Compound  Functional  Remark  Diffusion barrier of the Ge interstitial or interstitialcy along [11-4] [eV]
diffusion of Ge along the Σ9 (221)[1-10] symmetric tilt grain boundary of fcc Au  PBEsol  the same calculation in r2SCAN missed its lab check; may depend on the cell's width  1.00